Au6CuGe (I4/mmm)
functional: r²SCAN
number of 3d electrons per copper atom in filled states: 9.8
centroid of the occupied Cu 3d PDOS (EF = 0): -2.66 eV
number of 5d electrons per gold atom in filled states: 9.7
centroid of the occupied Au 5d PDOS (EF = 0): -4.57 eV
number of 4s electrons per germanium atom in filled states: 1.7
centroid of the occupied Ge 4s PDOS (EF = 0): -8.59 eV

Ca4P (Pm-3m)
functional: r2SCAN+rVV10
number of 3p electrons per phosphorus atom in filled states: 5.0
centroid of the occupied P 3p PDOS (EF = 0): -2.62 eV

Co2LaZn3 (Pmma)
functional: r²SCAN
number of 3d electrons per zinc atom in filled states: 10
centroid of the occupied Zn 3d PDOS (EF = 0): -7.38 eV

Mg2PdAl3 (P63/mmc)
functional: r²SCAN
number of 4d electrons per palladium atom in filled states: 9.4
centroid of the occupied Pd 4d PDOS (EF = 0): -4.12 eV
number of 3p electrons per aluminum atom in filled states: 2.8
centroid of the occupied Al 3p PDOS (EF = 0): -3.64 eV

CaTiRuO6 (P-3)
functional: r²SCAN
number of 3d electrons per titanium atom in filled states: 1.9
centroid of the occupied Ti 3d PDOS (EF = 0): -3.66 eV
number of 4d electrons per ruthenium atom in filled states: 5.4
centroid of the occupied Ru 4d PDOS (EF = 0): -4.94 eV
number of 2p electrons per oxygen atom in filled states: 4.9
centroid of the occupied O 2p PDOS (EF = 0): -2.96 eV

Br8CrCsPb2 (P-1)
functional: r2SCAN+U+rVV10
number of 5p electrons per cesium atom in filled states: 6.0
centre of gravity of the occupied Cs 5p states with respect to the top of the valence band: -6.80 eV
number of 6s electrons per lead atom in filled states: 2.0
centre of gravity of the occupied Pb 6s states with respect to the top of the valence band: -6.43 eV
number of 6p electrons per lead atom in filled states: 1.4
number of 3d electrons per chromium atom in filled states: 4.5

Rh2AuIn (Fm-3m)
functional: r²SCAN
number of 4d electrons per rhodium atom in filled states: 8.5
centroid of the occupied Rh 4d PDOS (EF = 0): -1.85 eV
number of 5d electrons per gold atom in filled states: 9.6
centroid of the occupied Au 5d PDOS (EF = 0): -4.32 eV
number of 5s electrons per indium atom in filled states: 1.2
centroid of the occupied In 5s PDOS (EF = 0): -6.09 eV

Al3Au2Y (P6/mmm)
functional: r²SCAN
number of 4d electrons per yttrium atom in filled states: 2.1
centroid of the occupied Y 4d PDOS (EF = 0): -2.75 eV
number of 5d electrons per gold atom in filled states: 9.6
centroid of the occupied Au 5d PDOS (EF = 0): -6.17 eV
number of 3p electrons per aluminum atom in filled states: 2.5
centroid of the occupied Al 3p PDOS (EF = 0): -4.14 eV

Ag2Cl8CrCs (P-1)
functional: r2SCAN+U+rVV10
number of 3p electrons per chlorine atom in filled states: 5.5
centre of gravity of the occupied Cl 3p states with respect to the top of the valence band: -2.25 eV

CSc2 (Fd-3m)
functional: r²SCAN
number of 3d electrons per scandium atom in filled states: 1.7
centroid of the occupied Sc 3d PDOS (EF = 0): -1.75 eV
number of 2p electrons per carbon atom in filled states: 3.5
centroid of the occupied C 2p PDOS (EF = 0): -2.24 eV

S3SeSn2 (Pm)
functional: r2SCAN+rVV10
number of 5s electrons per tin atom in filled states: 1.2
centre of gravity of the occupied Sn 5s states with respect to the top of the valence band: -7.63 eV
number of 5p electrons per tin atom in filled states: 2.0
number of 4p electrons per selenium atom in filled states: 4.4
centre of gravity of the occupied Se 4p states with respect to the top of the valence band: -1.84 eV
number of 3p electrons per sulfur atom in filled states: 4.5

B2HfRu5V2 (P4/mbm)
functional: r²SCAN
number of 5d electrons per hafnium atom in filled states: 3.0
centroid of the occupied Hf 5d PDOS (EF = 0): -2.88 eV
number of 3d electrons per vanadium atom in filled states: 3.7
centroid of the occupied V 3d PDOS (EF = 0): -1.81 eV
number of 4d electrons per ruthenium atom in filled states: 7.3
centroid of the occupied Ru 4d PDOS (EF = 0): -2.87 eV